Compound	Space group	System	Method	Remark	Result	lab value
Lu<sub>2</sub>IBr<sub>5</sub>	Fdd2	temperature: 300	Boltzmann equation in the hybrid HSE06	-	mean lattice thermal conductivity in HSE06 at 300 K 0.61 W/(m K); lattice thermal conductivity in its worst direction at 300 K by the Boltzmann equation in HSE06 0.32 W/(m K); ratio of the best direction's lattice thermal conductivity to the worst's at 300 K by the Boltzmann equation in HSE06 2.57; mean width of the phonons, as a share of their frequency, at 300 K by the Boltzmann equation in HSE06 3.11 %; share of the lattice thermal conductivity that is tunnelling between modes at 300 K by the Boltzmann equation in HSE06 20.74 %	-
Ni<sub>11</sub>O<sub>12</sub> (0001) surface	P-3m1	-	r2SCAN	-	surface energy 1.69 J/m²	-
YbCo<sub>2</sub>Al<sub>9</sub> (20-21) surface	P6/mmm	spin polarization neglected	r2SCAN	-	work function 4.27 eV	-
Cs2MgGeTe4	C2	-	DD-r²SCANH with spin-orbit coupling	-	computed band gap 2.47 eV	-
CuSbTe<sub>2</sub>	P3m1	temperature: 300, bands: hse06, carriers: holes, doping: 19	perturbation theory (r²SCAN)	-	electronic permittivity, as AMSET was given it 34.0	-
TbGaH2	Cmcm	-	r2SCAN	-	density 7.96 g/cm³; states at Fermi level 0.104 per eV per atom	-
WO<sub>2</sub>	I4/m	-	HSE06	-	energy of formation -1.69 eV per atom	WO2 (P21/c): formation enthalpy = -589.9 kJ/mol (298 K)
CsZnBi	P6<sub>3</sub>/mmc	-	r²SCAN+rVV10	-	net moment 0.00 μB per atom	-
ZnCoS<sub>2</sub>	Pmc2<sub>1</sub>	-	Boltzmann equation in r²SCAN	-	share of the lattice thermal conductivity that is tunnelling between modes at 300 K by the Boltzmann equation in r2SCAN 0.35 %; mean width of the phonons, as a share of their frequency, at 300 K by the Boltzmann equation in r2SCAN 1.40 %	-
NH4K6Na4Be6In4AlF30	R3m	-	r²SCAN+rVV10	-	density 3.34 g/cm³; cohesive energy 4.48 eV/atom	-
Mg<sub>2</sub>VO<sub>3</sub>	Immm	temperature: 300, grain: 20	Boltzmann equation in r²SCAN+U	without scattering by spins	mean lattice thermal conductivity at 300 K by the Boltzmann equation in r2SCAN+U 34.84 W/(m K); lattice thermal conductivity in its worst direction at 300 K by the Boltzmann equation in r2SCAN+U 30.96 W/(m K); ratio of the best direction's lattice thermal conductivity to the worst's at 300 K by the Boltzmann equation in r2SCAN+U 1.26; mean lattice thermal conductivity in r2SCAN+U at 300 K in grains of 20 nm 11.2 W/(m K)	-
Cs4Hg3ZnIn2Al2Te12	C2/c	(001) surface	r2SCAN	-	surface energy 0.15 J/m²	-
Ge<sub>2</sub>Te<sub>3</sub>	P1	-	strained cells' levels (r²SCAN, without spin-orbit coupling)	-	electrons' deformation potential 0.7 eV	-
SrMnBiH	P4/nmm	-	HSE06	-	highest vibration at Γ, without the longitudinal shift, in HSE06 805 cm⁻¹; strength of the strongest infrared line in HSE06 3178 km/mol per formula unit; strength per volume of all the infrared lines in HSE06 67.64 km/mol per Å³; share of the strongest infrared line in the strength of all, in HSE06 51 %	-
DyInI<sub>3</sub>Cl	P2<sub>1</sub>/c	-	r²SCAN+rVV10	-	shear modulus 7 GPa; Young's modulus 17 GPa	-
BiIn3Te2	P-3m1	spin-orbit: if heavy	the bands' velocities (r²SCAN, with PBEsol's spin-orbit correction)	-	plasma energy in r2SCAN, with any correction for spin-orbit coupling 4.48 eV	-